Simulation summary

CsSbCl4 (P-1) by vdW-DF3-opt2 → calculated density 3.46 g/cm³
Hf2GeN (P63/mmc) by r²SCAN → calculated density 12.13 g/cm³, decomposition energy (negative if stable) 119 meV per atom, cohesive energy per atom 6.53 eV per atom, density of states at the Fermi level 0.34 per eV per atom
BiTeS (P21/c, No. 14) by r²SCAN+rVV10 → calculated density 6.81 g/cm³, decomposition energy (negative if stable) 129 meV per atom, cohesive energy per atom 2.91 eV per atom
quadruple perovskite YCu3Fe4O12 (Im-3) by r²SCAN → calculated density 5.98 g/cm³, decomposition energy (negative if stable) 10 meV per atom, cohesive energy per atom 5.00 eV per atom, density of states at the Fermi level 0.17 per eV per atom
yttrium titanium nitride (Y2TiN) (Immm, No. 71) by r²SCAN → calculated density 4.65 g/cm³, decomposition energy (negative if stable) 86 meV per atom, cohesive energy per atom 5.38 eV per atom, density of states at the Fermi level 0.52 per eV per atom
Ga3CuAs2Te2 (P-4m2, No. 115) by r²SCAN → calculated density 5.64 g/cm³, decomposition energy (negative if stable) 16 meV per atom, cohesive energy per atom 3.21 eV per atom
Pb6BAs5O20 (P-4, No. 81) by r²SCAN → calculated density 6.36 g/cm³, decomposition energy (negative if stable) -3 meV per atom, cohesive energy per atom 4.48 eV per atom; vs experiment: Pb6(AsO4)(B(AsO4)4) (phase not stated): density = 6.476 g/cm³ (single crystal, X-ray density)
scandium hafnium nitride (ScHf4N5) (R-3m, No. 166) by r²SCAN+rVV10 → calculated density 12.01 g/cm³, decomposition energy (negative if stable) 22 meV per atom, cohesive energy per atom 7.55 eV per atom, density of states at the Fermi level 0.28 per eV per atom
rock-salt PbTe (Fm-3m) by r²SCAN+rVV10 → calculated density 8.10 g/cm³, decomposition energy (negative if stable) -239 meV per atom, cohesive energy per atom 3.27 eV per atom; vs experiment: density = 8.16 g/cm³ (300 K), cohesive energy = 465 kJ/mol (heats of formation)
Ni2ZrSn (Fm-3m) by r²SCAN → calculated density 8.85 g/cm³, decomposition energy (negative if stable) 76 meV per atom, cohesive energy per atom 5.06 eV per atom, density of states at the Fermi level 0.51 per eV per atom; vs experiment: density = 8.82 g/cm³ (MnCu2Al type (Heusler), X-ray density, X-ray powder diffraction)
Sc2RuIn intermetallic (P4/mmm, No. 123) by r²SCAN → calculated density 6.57 g/cm³, decomposition energy (negative if stable) -31 meV per atom, cohesive energy per atom 4.84 eV per atom, density of states at the Fermi level 0.31 per eV per atom
niobium iridium boride (Nb2IrB2) (Pnnm, No. 58) by r²SCAN → calculated density 11.10 g/cm³, decomposition energy (negative if stable) 48 meV per atom, cohesive energy per atom 7.20 eV per atom, density of states at the Fermi level 0.42 per eV per atom
Td-MoTe2, NM calculation by r²SCAN+D4 → calculated density 7.40 g/cm³, density of states at the Fermi level 0.207 per eV per atom; vs experiment: MoTe2 (P63/mmc): density = 7.7 g/cm³
barium germanide (BaGe3) (P63/mmc, No. 194) by r²SCAN → calculated density 5.65 g/cm³, decomposition energy (negative if stable) 84 meV per atom, cohesive energy per atom 3.80 eV per atom, density of states at the Fermi level 0.34 per eV per atom
MnFe3Al4 intermetallic (P4/mmm, No. 123) by r²SCAN → calculated density 5.27 g/cm³, decomposition energy (negative if stable) 6 meV per atom, cohesive energy per atom 4.21 eV per atom, density of states at the Fermi level 0.40 per eV per atom
Tl7S5 (C2/m) by r²SCAN → calculated density 7.46 g/cm³, decomposition energy (negative if stable) 59 meV per atom, cohesive energy per atom 2.76 eV per atom, density of states at the Fermi level 0.41 per eV per atom
vanadium molybdenum carbide (VMoC) (P3m1, No. 156), NM calculation by r²SCAN → calculated density 7.58 g/cm³, cohesive energy per atom 6.33 eV per atom, density of states at the Fermi level 0.518 per eV per atom
Ba2Ru3O10 (C2/m) by r²SCAN → calculated density 5.71 g/cm³, decomposition energy (negative if stable) 60 meV per atom, cohesive energy per atom 5.09 eV per atom
Ga4GeC4 (P63mc) by r²SCAN → calculated density 6.00 g/cm³, decomposition energy (negative if stable) 480 meV per atom, cohesive energy per atom 4.60 eV per atom
tetragonal zircon BiVO4 (I41/amd) by r²SCAN+rVV10 → calculated density 6.33 g/cm³, decomposition energy (negative if stable) 18 meV per atom, cohesive energy per atom 5.30 eV per atom; vs experiment: density = 6.25 g/cm³ (dreyerite, X-ray)
Sb2O5Se (Aem2, No. 39) by r²SCAN+rVV10 → calculated density 5.63 g/cm³, decomposition energy (negative if stable) 127 meV per atom, cohesive energy per atom 4.01 eV per atom
titanium molybdenum silicide (TiMo2Si6) (C222, No. 21) by r²SCAN → calculated density 5.58 g/cm³, decomposition energy (negative if stable) 26 meV per atom, cohesive energy per atom 5.35 eV per atom, density of states at the Fermi level 0.33 per eV per atom
SbTe2 (P-3m1) by r²SCAN+D4 → calculated density 6.49 g/cm³, decomposition energy (negative if stable) 68 meV per atom, density of states at the Fermi level 0.68 per eV per atom
Ni47Ge16P (I4/mmm) by r²SCAN → calculated density 9.27 g/cm³, decomposition energy (negative if stable) 33 meV per atom, cohesive energy per atom 4.67 eV per atom, density of states at the Fermi level 0.34 per eV per atom